Computed values

Q: What does harmonic transition-state theory on r²SCAN+rVV10//rev-vdW-DF2 give for the reaction Ru(cod)(CO)3* → Ru(cod)(CO)2* + CO* on Ru(0001) precovered with 7.5 CO per nm² (1.59 nm² cell, cod: 1,5-cyclooctadiene) (remark: the same calculation in rev-vdW-DF2 missed its lab check on clean surfaces' barriers; may be too fast, as any rise to the separated fragments isn't counted)?
A: The log10 of the reaction probability per collision from the gas (300 °C, if the layer doesn't block it) is 0.0.

Task: estimate the harmonic transition-state theory on RPBE//rev-vdW-DF2 result for the Al(CH3)3* → Al(CH3)2* + CH3* elementary step on rhodium (211) with 1.7 acac ligands per square nanometre (1.78 nm² cell, acac: acetylacetonate) (remark: any barrier to entering the layer is left out; only an estimate, as no saddle converged; may be too fast, as any rise to the separated fragments isn't counted).
Answer: log10 of the reaction probability per collision from the gas (300 °C, if the layer doesn't block it) -0.4

Task: estimate the harmonic transition-state theory on rev-vdW-DF2 result for (CH3)2NNH2* → N(CH3)2* + NH2* on the Mo(110) surface with 2.3 (EtCp) nm⁻² preadsorbed (surface cell area 1.75 nm²) (remark: this method missed its lab check on clean surfaces' barriers; any barrier to entering the layer is left out; may be too fast, as any rise to the separated fragments isn't counted).
Answer: log10 of the reaction probability per collision from the gas (300 °C, if the layer doesn't block it) -1.2

Q: What does harmonic transition-state theory on rev-vdW-DF2 give for the loss of H from Ir(acac)(CO)2* to give Ir(CH3C(O)CC(CH3)O)(CO)2* and H* on Ir(211) precovered by CH3 at 6.6 per nm² (1.82 nm² cell, acac: acetylacetonate) (remark: this method missed its lab check on clean surfaces' barriers; may be too fast, as any rise to the separated fragments isn't counted)?
A: The log10 of the reaction probability per collision from the gas (300 °C, if the layer doesn't block it) is 0.0.